Compound, Space group, Case, Method, Remark, Result
TaLi2PO6, "R3, No. 146", -, TPSS, -, hole mass (harmonic mean over directions) 2.563 m_e
ordered Ga0.5Al0.5N, "P3m1, No. 156", -0.75% biaxial strain in the (11-20) plane, r2SCAN meta-GGA, -, "hole mass (harmonic mean over directions) 0.737 m_e; energy relative to the unstrained cell 1.765 meV/atom; mean in-plane stress, positive in tension -3.247 GPa"
cesium copper trichloride, "C2221, No. 20", +1% biaxial strain in the (001) plane, SCAN, -, hole mass (harmonic mean over directions) 1.828 m_e
lithium nitride hydride, "I41/a, No. 88", -2% biaxial strain in the (100) plane, GGA-PBEsol, -, "hole mass (harmonic mean over directions) 2.218 m_e; energy relative to the unstrained cell 1.042 meV/atom; mean in-plane stress, positive in tension -1.356 GPa"
MgZnSi2N4, P21, +1.6% uniaxial strain along [100], GGA-PBEsol, doubtful, hole mass (harmonic mean over directions) 1.273 m_e
cubic perovskite barium zirconate, -, -1.2% uniaxial strain along [111], GLLB-SC, -, hole mass (harmonic mean over directions) 1.502 m_e
MoSeTe, -, atomically thin sheet, revPBE, -, hole mass (harmonic mean over directions) 0.807 m_e
ordered MgGe0.5Si0.5N2, "P21, No. 4", +1% biaxial strain in the (010) plane, GLLB-SC, doubtful, hole mass (harmonic mean over directions) 1.904 m_e
zinc silicon nitride, "R3m, No. 160", -, vdW-DF-C09, -, hole mass (harmonic mean over directions) 0.554 m_e; shear modulus (Hill average) 90.63 GPa; Young's modulus (Hill average) 232.2 GPa; elastic constant C11 316.7 GPa; elastic constant C12 107.8 GPa
Pb2F2ClBr, "P4mm, No. 99", -, optB86b-vdW, -, hole mass (harmonic mean over directions) 1.332 m_e
PdK2C2, "P-3m1, No. 164", -, GGA-PBE, doubtful, hole mass (harmonic mean over directions) 0.750 m_e
sodium hydroxide, "Pbcm, No. 57", +0.75% biaxial strain in the (010) plane, GGA-PBE, -, hole mass (harmonic mean over directions) 1.387 m_e